When Mg2Pt3Si (magnesium platinum silicide) (R-3m, rhombohedral) is calculated with PBEsol, the C33 is 312.8 GPa, the C44 is 48.66 GPa, the VRH Poisson's ratio is 0.307, the longitudinal wave speed c_L in a polycrystal is 4.808 km s⁻¹, the isotropic aggregate V_S is 2.536 km s⁻¹ and the Θ_D (elastic) is 335.9 K.
When ZrSn3Te8 (zirconium tin telluride) (R-3m, rhombohedral) is calculated with HSE06+D3(BJ), the C33 is 62.86 GPa, the C44 is 10.50 GPa and the VRH Poisson's ratio is 0.346.
When Mo2NbSb (molybdenum niobium antimonide) (P4_2/mmc, tetragonal) is calculated with PBEsol, the C33 is 373.7 GPa, the C44 is 93.95 GPa, the VRH Poisson's ratio is 0.292, the longitudinal wave speed c_L in a polycrystal is 6.012 km s⁻¹, the isotropic aggregate V_S is 3.258 km s⁻¹ and the Θ_D (elastic) is 423.4 K.
We ran HSE12s+SOC on RbTlO (R3m) and found that its C33 is 57.45 GPa, its C44 is 11.09 GPa, its VRH Poisson's ratio is 0.324, its longitudinal wave speed c_L in a polycrystal is 2.490 km s⁻¹, its isotropic aggregate V_S is 1.271 km s⁻¹ and its Θ_D (elastic) is 147.1 K.
We ran SG4 on the Ba-Rh-Ir-Ga compound BaRhIrGa2 (I-4m2, tetragonal) and found that its C33 is 92.49 GPa, its C44 is 41.78 GPa, its VRH Poisson's ratio is 0.269, its longitudinal wave speed c_L in a polycrystal is 3.770 km s⁻¹, its isotropic aggregate V_S is 2.118 km s⁻¹ and its Θ_D (elastic) is 259.7 K.
We ran PBEsol on the Ti-Ta-Al compound TiTa2Al2 (P4/mbm, tetragonal) and found that its C33 is 233.4 GPa, its C44 is 143.4 GPa, its VRH Poisson's ratio is 0.234, its longitudinal wave speed c_L in a polycrystal is 5.678 km s⁻¹, its isotropic aggregate V_S is 3.346 km s⁻¹ and its Θ_D (elastic) is 433.2 K.
When RbMgSbCl6 (P312) is calculated with PBEsol, the C33 is 14.77 GPa, the C44 is 6.50 GPa, the VRH Poisson's ratio is 0.334, the longitudinal wave speed c_L in a polycrystal is 2.983 km s⁻¹, the isotropic aggregate V_S is 1.490 km s⁻¹ and the Θ_D (elastic) is 158.0 K.
We ran BEEF-vdW on PtNbS2Se2 (P-3m1, trigonal) (remark: doubtful: it relaxed to a cell whose proportions differ from the given one's by over 8%) and found that its C33 is 12.69 GPa, its C44 is 2.95 GPa and its VRH Poisson's ratio is 0.255.
When CsLiGeF6 (P312) is calculated with HISS, the C33 is 51.26 GPa, the C44 is 12.10 GPa, the VRH Poisson's ratio is 0.299, the longitudinal wave speed c_L in a polycrystal is 3.482 km s⁻¹, the isotropic aggregate V_S is 1.864 km s⁻¹ and the Θ_D (elastic) is 241.5 K.
We ran PBEsol on Sn2CGe (P-4m2, tetragonal) and found that its C33 is 107.8 GPa, its C44 is 47.33 GPa, its VRH Poisson's ratio is 0.296, its Vickers hardness (empirical model) is 5.654 GPa, its longitudinal wave speed c_L in a polycrystal is 4.564 km s⁻¹ and its isotropic aggregate V_S is 2.458 km s⁻¹.
When LaRh2SiAs (I4mm) is calculated with PBEsol, the C33 is 208.3 GPa, the C44 is 88.28 GPa, the direction-averaged Drude plasma frequency is 3.587 eV, the intraband plasma frequency ω_p (E ∥ ab) is 3.127 eV, the ω_p ∥ c is 4.365 eV and the ⟨ρλ⟩ (orientational average) is 15.27 10⁻¹⁶ Ω m².
We ran HSE06 on Na6OSe2 (P-3m1, trigonal) and found that its C33 is 53.06 GPa, its C44 is 22.61 GPa, its VRH Poisson's ratio is 0.234, its longitudinal wave speed c_L in a polycrystal is 4.512 km s⁻¹, its isotropic aggregate V_S is 2.659 km s⁻¹ and its Θ_D (elastic) is 322.7 K.
We ran PBEsol on LaInF6 (R-3) and found that its C33 is 41.01 GPa, its C44 is 39.25 GPa, its VRH Poisson's ratio is 0.149, its longitudinal wave speed c_L in a polycrystal is 3.636 km s⁻¹, its isotropic aggregate V_S is 2.336 km s⁻¹ and its Θ_D (elastic) is 276.6 K.
We ran PBEsol on the Au-Sn-In compound AuSn2In (P4/mmm, tetragonal) and found that its C33 is 73.59 GPa, its C44 is 14.28 GPa, its direction-averaged Drude plasma frequency is 8.722 eV, its intraband plasma frequency ω_p (E ∥ ab) is 8.650 eV, its ω_p ∥ c is 8.863 eV and its ⟨ρλ⟩ (orientational average) is 8.685 10⁻¹⁶ Ω m².
We ran HSE12 on Nb2Pt (I4/mcm) and found that its C33 is 478.1 GPa, its C44 is 115.8 GPa, its VRH Poisson's ratio is 0.299, its longitudinal wave speed c_L in a polycrystal is 5.653 km s⁻¹, its isotropic aggregate V_S is 3.028 km s⁻¹ and its Θ_D (elastic) is 388.1 K.
We ran HSE06 on the Ta-Ru-Al compound Ta2RuAl3 (R-3m, rhombohedral) and found that its C33 is 373.9 GPa, its C44 is 130.0 GPa, its VRH Poisson's ratio is 0.260, its longitudinal wave speed c_L in a polycrystal is 5.938 km s⁻¹, its isotropic aggregate V_S is 3.384 km s⁻¹ and its Θ_D (elastic) is 451.8 K.
We ran PBEsol on the Ba-Rh-Ir-Al compound BaRhIrAl2 (I-4m2, tetragonal) and found that its C33 is 89.49 GPa, its C44 is 36.22 GPa, its direction-averaged Drude plasma frequency is 2.596 eV, its intraband plasma frequency ω_p (E ∥ ab) is 2.615 eV, its ⟨ρλ⟩ (orientational average) is 39.23 10⁻¹⁶ Ω m² and its resistivity–mean free path product in the basal plane is 40.80 10⁻¹⁶ Ω m².
When AgCuAl2O4 (silver copper aluminum oxide) (P-6m2, hexagonal) is calculated with LDA+U, the C33 is 574.4 GPa, the C44 is 25.66 GPa and the VRH Poisson's ratio is 0.327.
We ran PBEsol on CoLuBN (P4/nmm, tetragonal) and found that its C33 is 428.1 GPa, its C44 is 126.3 GPa, its VRH Poisson's ratio is 0.258, its longitudinal wave speed c_L in a polycrystal is 6.180 km s⁻¹, its isotropic aggregate V_S is 3.529 km s⁻¹ and its Θ_D (elastic) is 533.5 K.
When magnesium gallium selenide (MgGa2Se4) (P-42m, tetragonal) is calculated with PBEsol, the C33 is 50.48 GPa, the C44 is 21.86 GPa, the VRH Poisson's ratio is 0.293, the longitudinal wave speed c_L in a polycrystal is 3.808 km s⁻¹, the isotropic aggregate V_S is 2.059 km s⁻¹ and the Θ_D (elastic) is 234.4 K.
When ScAlO3 (Pnma) is measured, the transverse speed of sound is 4.86 km/s (polycrystal, bulk density 4.15 g/cm3). When ScAlO3 (perovskite, Pnma) is measured, the longitudinal speed of sound is 10.08 km/s (isotropic aggregate). We ran r²SCAN on scandium aluminate (ScAlO3) (R3c, rhombohedral) and found that its C33 is 260.2 GPa, its C44 is 110.5 GPa, its highest Γ-point phonon frequency of the simulation cell is 723.5 cm-1, its VRH Poisson's ratio is 0.261, its longitudinal wave speed c_L in a polycrystal is 9.165 km s⁻¹ and its isotropic aggregate V_S is 5.210 km s⁻¹.
When ZnTa4C2P (P-6m2, hexagonal) is calculated with HSE06, the C33 is 333.7 GPa, the C44 is 161.4 GPa, the VRH Poisson's ratio is 0.215, the longitudinal wave speed c_L in a polycrystal is 5.628 km s⁻¹, the isotropic aggregate V_S is 3.392 km s⁻¹ and the Θ_D (elastic) is 464.7 K.
We ran HSE06 on CuBa2O2F (R-3m, rhombohedral) and found that its C33 is 54.99 GPa, its C44 is 13.38 GPa, its VRH Poisson's ratio is 0.367, its longitudinal wave speed c_L in a polycrystal is 3.682 km s⁻¹, its isotropic aggregate V_S is 1.686 km s⁻¹ and its Θ_D (elastic) is 202.4 K.
We ran HSE06 on Na5Ge2 (sodium germanide) (R-3m, rhombohedral) and found that its C33 is 55.58 GPa, its C44 is 5.99 GPa, its VRH Poisson's ratio is 0.284, its longitudinal wave speed c_L in a polycrystal is 3.636 km s⁻¹, its isotropic aggregate V_S is 1.997 km s⁻¹ and its Θ_D (elastic) is 230.4 K.